Calculated properties

Ca3LaPt4 (space group P4/mmm, #123) / r2SCAN / ρλ product along the least favorable axis 20.8 ×10⁻¹⁶ Ω m²
YSc2Ag3 (space group P4/mmm, #123) / r2SCAN / ρλ product along the least favorable axis 18.2 ×10⁻¹⁶ Ω m²
ScNbGaC (space group P-6m2, #187) / r2SCAN / ρλ product along the least favorable axis 98.1 ×10⁻¹⁶ Ω m²
Pd5Au5In2 (space group C2/m, #12) / r2SCAN / ρλ product along the least favorable axis 16.5 ×10⁻¹⁶ Ω m²
AgOsOCl4 (space group P-1, #2) / r2SCAN+rVV10 / ρλ product along the least favorable axis 558 ×10⁻¹⁶ Ω m² / degree of spin polarization of the current 22 %
Sc3Nb2C4 (space group C2/m, #12) / r2SCAN / ρλ product along the least favorable axis 36.3 ×10⁻¹⁶ Ω m²
Zr3IrAu2Zn3 (space group P-62m, #189) / r2SCAN / ρλ product along the least favorable axis 40.3 ×10⁻¹⁶ Ω m²
Mg2Pd9Te (space group P4/mmm, #123) / r2SCAN / ρλ product along the least favorable axis 14.5 ×10⁻¹⁶ Ω m²
BaPt4Ge (space group C2/m, #12) / r2SCAN / ρλ product along the least favorable axis 88.1 ×10⁻¹⁶ Ω m²
Pt6ZnIn (space group P4/mmm) / r2SCAN / ρλ product along the least favorable axis 9.07 ×10⁻¹⁶ Ω m²
RhBiAs (space group P21/c) / r2SCAN / ρλ product along the least favorable axis 471 ×10⁻¹⁶ Ω m²
BaAu4In2Al (space group R-3m) / r2SCAN / ρλ product along the least favorable axis 60.6 ×10⁻¹⁶ Ω m²
Ba2Ni9B6 (space group R-3c, #167) / r2SCAN / ρλ product along the least favorable axis 28.5 ×10⁻¹⁶ Ω m²
Mg8PtGe2 (space group C2/m) / r2SCAN / ρλ product along the least favorable axis 37.9 ×10⁻¹⁶ Ω m²
ThRhGa (space group P-62m, #189) / r2SCAN / ρλ product along the least favorable axis 21.3 ×10⁻¹⁶ Ω m²
Y5GeTe5 (space group C2/m, #12) / r2SCAN+rVV10 / ρλ product along the least favorable axis 51.8 ×10⁻¹⁶ Ω m²
MgRhIn2 (space group Cmcm, #63) / r2SCAN / ρλ product along the least favorable axis 28.0 ×10⁻¹⁶ Ω m²
Na3AuGe4 (space group Pmmn, #59) / r2SCAN / ρλ product along the least favorable axis 410 ×10⁻¹⁶ Ω m²
Ti5P3 (space group Pnma) / r2SCAN / ρλ product along the least favorable axis 35.7 ×10⁻¹⁶ Ω m²
VRu (space group Pmma, #51) / r2SCAN / ρλ product along the least favorable axis 43.3 ×10⁻¹⁶ Ω m²
Y6NiSb2 (space group P-62m, #189) / r2SCAN+rVV10 / ρλ product along the least favorable axis 73.7 ×10⁻¹⁶ Ω m² / degree of spin polarization of the current 61 %
CaMg6 (space group Pnma) / r2SCAN / ρλ product along the least favorable axis 32.3 ×10⁻¹⁶ Ω m²
florenskyite (TiFeP) / r2SCAN / ρλ product along the least favorable axis 28.7 ×10⁻¹⁶ Ω m²
NiPdCuGa (space group I-4m2, #119) / r2SCAN / ρλ product along the least favorable axis 13.7 ×10⁻¹⁶ Ω m²